First-principles data

Within r2SCAN+rVV10, h-BN-like bulk Al0.75Sc0.25N (layers kept flat) with 8.33% cation-site Si and 8.33% anion-site C substitution (zero external stress, random alloy modelled by one Al32Sc12Si4C4N44 SQS) is found to have an effective coordination of Al atoms of 4.5, a mean bond length at Al sites of 1.967 Å, an effective coordination of Si atoms of 3.9, a mean bond length at Si sites of 1.849 Å, an effective coordination of Sc atoms of 4.8 and a mean bond length at Sc sites of 2.108 Å. Within r2SCAN+rVV10, rock salt Al0.75Sc0.25N with Hf on 4.17% of the cation sites and C on 4.17% of the anion sites (stress-free, one quasi-random Al34Sc12Hf2C2N46 cell) is found to have an effective coordination of Al atoms of 5.8, a mean bond length at Al sites of 2.067 Å, an effective coordination of Sc atoms of 5.9, a mean bond length at Sc sites of 2.166 Å, an effective coordination of Hf atoms of 5.9 and a mean bond length at Hf sites of 2.150 Å.